First-principles data

Task: estimate the r2SCAN result for an O atom (bonded to 1 In, 1 Ga and 1 Zn; 3.48 Å from the defect) at an O vacancy holding one H (charge -1; as H on metal; the missing O was bonded to 2 In and 1 Ga; nearest metals Zn at 1.7 Å, In at 2.0 Å, In at 2.5 Å, Zn at 3.0 Å and Ga at 3.5 Å) in melt-quenched amorphous InGaZnO₄ (quench rate 270 K/ps) (remark: such values missed their lab check; a learned potential made the glass; it may ionize in a larger cell; metals trap two of the electrons, and in HSE06 such forms are almost never as stable as charge +1; the sign means little, as η is near 1).
Answer: C_Q(¹⁷O) 3.80 MHz and asymmetry parameter η of the electric field gradient tensor 0.92